Computed values

compound & space group & method & computed minimum direct band gap [eV] \\
\hline
Cd5Se2Te3 & I-4m2 & HSE06 & 1.355 \\